Within r2SCAN+U, the (001) surface of Fe$_{3}$MnO$_{5}$ (#63) (outermost layer MnO, subsurface O, from the bulk band edges) is found to have an ionization energy of 4.96 eV.

The (01-13) surface of PtP2O6F2 (P-3) (ending in F over half a plane of O, P, O, O, F, Pt and O, from the bulk band edges) was studied in r2SCAN+rVV10, where its ionization energy equals 7.98 eV.

The (11$\bar{2}$0) surface of WO$_{3}$ (tungstic oxide) (#167) (outermost layer half a plane of W, subsurface O, from the bulk band edges) was studied in HSE06, where its ionization energy equals 9.25 eV.

The (001) surface of ordered Hf$_{0.875}$Zr$_{0.125}$O$_{2}$ (#2) (outermost layer 2 O, subsurface HfZr, from the bulk band edges) was studied in r2SCAN, where its ionization energy equals 6.87 eV.

Within HSE06, the (20-1) surface of C6H8ClCuN2 (C2/c) (ending in half a plane of H over NH, C, C, C, H, CuC, 2 H, HCl, CH, C, N, N, C, CH, HCl, 2 H, CuC, H, C, C, C, NH, 4 H and NH, from the bulk band edges) is found to have an ionization energy of 5.89 eV.

Within HSE06, the (001) surface of MgCu$_{2}$SiTeSe$_{3}$ (#8) (outermost layer half a plane of Cu, subsurface 2 Se, from the bulk band edges) is found to have an ionization energy of 5.28 eV.

The (011) surface of Rb$_{2}$S$_{5}$ (dirubidium pentasulfide) (#19) (outermost layer half a plane of S, subsurface Rb$_{2}$S$_{2}$, from the bulk band edges) was studied in r2SCAN+rVV10, where its ionization energy equals 4.50 eV.

The (01-12) surface of AgSn2(PO4)3 (R-3c) (ending in half a plane of AgO2 over PO2, from the bulk band edges) was studied in HSE06, where its ionization energy equals 8.87 eV.

Within r2SCAN+U, the (010) surface of Mn2VO3(PO4) (Cm) (ending in Mn over O, from the bulk band edges) is found to have an ionization energy of 5.57 eV.

The (111) surface of K$_{2}$(H$_{6}$TeO$_{6}$)(SeO$_{4}$) (potassium selenate tellurate) (#15) (outermost layer KH$_{2}$, subsurface K, from the bulk band edges) was studied in HSE06, where its ionization energy equals 7.58 eV.

The (001) surface of CrSO$_{4}$F (#15) (outermost layer half a plane of Cr, subsurface O, from the bulk band edges) was studied in HSE06, where its ionization energy equals 10.34 eV.

Within r2SCAN, the (110) surface of ordered Ba$_{0.75}$Sr$_{0.25}$F$_{2}$ (#139) (outermost layer Ba$_{2}$F$_{4}$, subsurface BaSrF$_{4}$, from the bulk band edges) is found to have an ionization energy of 6.97 eV.

Within r2SCAN, the (100) surface of Mg$_{3}$PtO$_{8}$B$_{2}$ (#12) (outermost layer O, subsurface Mg, O and B, from the bulk band edges) is found to have an ionization energy of 6.68 eV.

Within HSE06, the (10$\bar{1}$1) surface of FeMg$_{2}$BaH$_{8}$ (#164) (outermost layer half a plane of Ba, subsurface 2 H, from the bulk band edges) is found to have an ionization energy of 3.91 eV.

Within r2SCAN, the (100) surface of TiCu$_{2}$S$_{3}$ (#12) (outermost layer Cu, subsurface S, from the bulk band edges) is found to have an ionization energy of 4.85 eV.

The (11$\bar{1}$) surface of Ga$_{2}$Ag$_{2}$Te$_{3}$Se (#5) (outermost layer Te, subsurface AgGa, from the bulk band edges) was studied in r2SCAN+rVV10, where its ionization energy equals 5.27 eV.

The (010) surface of SnZn$_{2}$GeN$_{4}$ (#31) (outermost layer Zn$_{2}$N$_{2}$, subsurface SnGeN, from the bulk band edges) was studied in r2SCAN, where its ionization energy equals 5.57 eV.

The (11$\bar{2}$0) surface of TiIn$_{2}$MgO$_{6}$ (#146) (outermost layer 2 O, subsurface O, from the bulk band edges) was studied in r2SCAN, where its ionization energy equals 7.34 eV.

Within HSE06, the (100) surface of NiLa$_{2}$BaO$_{5}$ (#71) (outermost layer NiLa2BaO5, subsurface NiLa2BaO5, from the bulk band edges) is found to have an ionization energy of 4.32 eV.

Within r2SCAN+U, the (001) surface of CrFeMgO$_{4}$ (#74) (outermost layer half a plane of Mg, subsurface 2 O, from the bulk band edges) is found to have an ionization energy of 5.01 eV.

The (11-1) surface of AgPtF5 (C2/c) (ending in Ag over F, from the bulk band edges) was studied in HSE06, where its ionization energy equals 7.62 eV.

Within HSE06, the (0001) surface of LiNO3 (R-3c) (ending in half a plane of Li over NO3, from the bulk band edges) is found to have an ionization energy of 7.67 eV.

Within r2SCAN, the (110) surface of K-phase YSiO2N (C2/c) (ending in N over Si, from the bulk band edges) is found to have an ionization energy of 6.02 eV.

Within r2SCAN+rVV10, the (010) surface of ordered In$_{0.2}$Al$_{0.8}$Sb (#44) (outermost layer InSb, subsurface AlSb, from the bulk band edges) is found to have an ionization energy of 4.82 eV.

Within r2SCAN, the (001) surface of Y$_{13}$La$_{3}$O$_{24}$ (#5) (outermost layer YO$_{2}$, subsurface Y$_{2}$O, YO$_{2}$ and O, from the bulk band edges) is found to have an ionization energy of 5.13 eV.

Within r2SCAN, the (110) surface of Hf$_{3}$SiO$_{8}$ (#215) (outermost layer 2 O, subsurface 2 Hf, from the bulk band edges) is found to have an ionization energy of 7.10 eV.

The (110) surface of C$_{4}$H$_{7}$InO$_{5}$ (#63) (outermost layer H, subsurface 2 H, C, CH, HO$_{2}$ and C, from the bulk band edges) was studied in HSE06, where its ionization energy equals 7.17 eV.

Within HSE06, the (100) surface of Mn$_{3}$Sr$_{4}$O$_{10}$ (#64) (outermost layer half a plane of O, subsurface 2 O and Sr$_{4}$Mn$_{3}$O$_{4}$, from the bulk band edges) is found to have an ionization energy of 7.14 eV.

The (100) surface of NaInW2O8 (P2/c) (ending in half a plane of Na over O, from the bulk band edges) was studied in HSE06, where its ionization energy equals 5.64 eV.

The (100) surface of FeAg$_{3}$F$_{8}$ (#1) (outermost layer Ag, subsurface 4 F, from the bulk band edges) was studied in r2SCAN, where its ionization energy equals 7.18 eV.

Within r2SCAN, the (001) surface of InRhO3 (Pnma) (ending in 2 O over O, from the bulk band edges) is found to have an ionization energy of 4.86 eV.

The (10$\bar{1}$1) surface of hexagonal trilithium phosphide (#194) (outermost layer Li, subsurface 2 Li, from the bulk band edges) was studied in HSE06, where its ionization energy equals 3.22 eV.